First-principles data

Calculations on NiCuSn2 (space group P21/m) with r2SCAN meta-GGA yield a Ni-3d N(EF) per eV per Ni atom of 0.38, a Cu-3d N(EF) per eV per Cu atom of 0.096, a Sn-5s N(EF) per eV per Sn atom of 0.075 and a Sn-5p N(EF) per eV per Sn atom of 0.31.

Calculations on Y4Ni4In (space group C2/m) with r2SCAN meta-GGA yield an elastic stiffness constant C44 of 23.4 GPa, an elastic stiffness constant C55 of 32.2 GPa, an elastic stiffness constant C66 of 34.9 GPa, an elastic stiffness constant C15 of 0.1 GPa, an elastic stiffness constant C25 of -1.4 GPa and an elastic stiffness constant C35 of -2.9 GPa.

With r2SCAN meta-GGA, we obtain for ZrFeCoSi2 (space group I-4m2) a volume per atom of 13.4 Å³/atom.

Calculations on RbPtPaSe3 (space group Cmcm) with r²SCAN+rVV10 yield a Rb 4p orbital occupancy per atom of 6.0, a rubidium 4p band centre (filled states only, valence band top at zero) of -11.62 eV, a Pt 5d orbital occupancy per atom of 8.9, a platinum 5d band centre (filled states only, valence band top at zero) of -2.97 eV, a Pa 6d orbital occupancy per atom of 2.9 and a Pa 5f orbital occupancy per atom of 1.7.